Calculations on rhombohedral In4N2PAs (space group R3m) with HISS yield a computed band gap of 0.00 eV.